When NH₃ on O/Mo(110) at an O precoverage of 10.7 atoms/nm² (1.12 nm² of surface per periodic cell) is calculated with rev-vdW-DF2 (remark: the layer has a lower arrangement that the search missed), the adsorbate net charge from Bader charge analysis is 0.14 e, the adsorption-induced work function change is -0.67 eV and the wavenumber of the stiffest harmonic adsorbate mode is 3424 1/cm.